Computed values

amorphous InGaZnO<sub>4</sub> (a-InGaZnO<sub>4</sub>), In atom (bonded to 5 O; 2.68 Å from the defect) at an O vacancy holding two H (charge +2; as one H on metal and a hydroxyl; the missing O was bonded to 3 In; nearest metals In at 2.0 Å, In at 2.1 Å, In at 2.3 Å, Zn at 3.1 Å and In at 3.2 Å); r2SCAN (remark: not checked against measurements; a learned potential made the glass; without the cell's charged background, about 0.2 eV higher per unit of positive charge; with the core hole its sign may differ); initial-state In 1s binding-energy shift (relative to its element's mean in the defect-free film) 0.07 eV; initial-state In 1s binding-energy shift (relative to the same atom without the defect) 0.24 eV
amorphous oxide with a metal composition of In:Ga:Zn = 4:2:3, In atom (bonded to 5 O; 3.95 Å from the defect) at an O vacancy (charge +2; the missing O was bonded to 1 In, 1 Ga and 1 Zn; nearest metals Zn at 2.2 Å, In at 2.2 Å, Ga at 2.3 Å, Zn at 3.3 Å and In at 3.4 Å); r2SCAN (remark: not checked against measurements; a learned potential made the glass; without the cell's charged background, about 0.2 eV higher per unit of positive charge; with the core hole its sign may differ); initial-state In 1s binding-energy shift (relative to its element's mean in the defect-free film) 0.24 eV; initial-state In 1s binding-energy shift (relative to the same atom without the defect) 0.06 eV
In-Ga-O in the amorphous phase (In:Ga at. ratio 3:1), In atom (neighbours O at 2.08, 2.11, 2.19, 2.23, 2.46 and 2.48 Å; nearest metal Ga at 3.17 Å; 2.74 Å from the defect) at interstitial H (charge +1; as a hydroxyl; nearest metals In at 2.7 Å, In at 2.8 Å, In at 2.8 Å, In at 3.0 Å and In at 3.0 Å); r2SCAN (remark: not checked against measurements; a learned potential made the glass; includes a lasting rearrangement of the glass; without the cell's charged background, about 0.2 eV higher per unit of positive charge; with the core hole its sign may differ); initial-state In 1s binding-energy shift (relative to its element's mean in the defect-free film) 0.58 eV; initial-state In 1s binding-energy shift (relative to the same atom without the defect) 0.39 eV
amorphous In<sub>2</sub>O<sub>3</sub> (a-In<sub>2</sub>O<sub>3</sub>), In atom (bonded to 6 O; 3.22 Å from the defect) at interstitial H (charge +1; as a hydroxyl; nearest metals In at 2.7 Å, In at 2.8 Å, In at 3.1 Å, In at 3.2 Å and In at 3.2 Å); r2SCAN (remark: not checked against measurements; a learned potential made the glass; includes a lasting rearrangement of the glass; without the cell's charged background, about 0.2 eV higher per unit of positive charge; with the core hole its sign may differ); initial-state In 1s binding-energy shift (relative to its element's mean in the defect-free film) -0.21 eV; initial-state In 1s binding-energy shift (relative to the same atom without the defect) 0.07 eV
amorphous oxide with a metal composition of In:Ga:Zn = 3:2:1, In atom (bonded to 5 O; 2.86 Å from the defect) at an O vacancy (charge 0; the missing O was bonded to 2 In and 2 Ga; nearest metals In at 1.9 Å, Ga at 2.2 Å, In at 2.3 Å, Ga at 2.4 Å and In at 2.9 Å); r2SCAN (remark: not checked against measurements; a learned potential made the glass; with the core hole its sign may differ); initial-state In 1s binding-energy shift (relative to its element's mean in the defect-free film) 0.25 eV; initial-state In 1s binding-energy shift (relative to the same atom without the defect) -0.05 eV
amorphous In-Ga-Zn oxide (In:Ga:Zn = 10:1:1), In atom (bonded to 6 O; 2.75 Å from the defect) at interstitial H (charge -1; as a hydroxyl; nearest metals Ga at 2.4 Å, In at 2.4 Å, Zn at 2.6 Å, In at 2.8 Å and In at 3.1 Å); r2SCAN (remark: not checked against measurements; a learned potential made the glass; metals trap two of the electrons, and in HSE06 such forms are almost never as stable as charge +1; includes a lasting rearrangement of the glass; without the cell's charged background, about 0.2 eV higher per unit of positive charge; with the core hole its sign may differ); initial-state In 1s binding-energy shift (relative to its element's mean in the defect-free film) 0.53 eV; initial-state In 1s binding-energy shift (relative to the same atom without the defect) 0.27 eV